First-principles data

* (110) PtNi₂CuAl₄ surface (space group P4mm), 6.2 Å thick film: HSE (remark: doubtful: it includes the strain energy of another functional's geometry) surface energy σ 1.39 J m⁻²
* TiGeO4 (space group P21/c), (001) surface, 9.8 Å film: GGA-PBEsol surface energy σ 1.20 J m⁻²
* (11-20) HfTiNi₂ surface (space group R-3m), 8.3 Å thick film: HSE (remark: doubtful: it includes the strain energy of another functional's geometry) surface energy σ 2.04 J m⁻²
* (010) CN surface (space group Pnnm), 15.8 Å thick film: GGA-PBEsol surface energy σ 2.11 J m⁻²
* (10-10) Ti₃ZnN surface (space group P6₃/mmc), 4.9 Å thick film: LDA (remark: doubtful: it includes the strain energy of another functional's geometry) surface energy σ 2.25 J m⁻²
* (100) Fe₂Pd₃Ni surface (space group C2/m), 15.8 Å thick film: r²SCAN surface energy σ 1.84 J m⁻²
* (10-10) FeCo₃ surface (space group P-3m1), 10.6 Å thick film: MEAM (force field) surface energy σ 2.01 J m⁻²
* Cd5ZnS2Se4 (space group P31m), (10-10) surface, 6.3 Å film: r²SCAN surface energy σ 0.41 J m⁻²